Calculated properties

| formula | system | functional | remark | NQCC C_Q for ¹⁷O [MHz] |
|---|---|---|---|---|
| a-InGaZnO4 cooled at a rate of 270 × 10¹² K/s | O atom (bonded to 1 In, 1 Ga and 2 Zn at 1.89 to 2.15 Å), quenched, defect-free, sample ID 7 | HSE06 on r2SCAN geometries | such values missed their lab check; a learned potential made the glass | -3.52 |